Computed values

Task: estimate the LAK on r2SCAN geometries result for an O atom (bonded to 2 Ga and 1 Zn; 3.92 Å from the defect) at interstitial H (charge -1; as a hydroxyl; nearest metals Zn at 2.4 Å, Ga at 2.5 Å, Ga at 2.7 Å, Zn at 2.9 Å and Zn at 2.9 Å) in amorphous-phase InGaZnO4 (remark: such values missed their lab check; a learned potential made the glass; it may ionize in a larger cell; metals trap two of the electrons, and in HSE06 such forms are almost never as stable as charge +1).
Answer: oxygen-17 quadrupolar coupling C_Q 4.20 MHz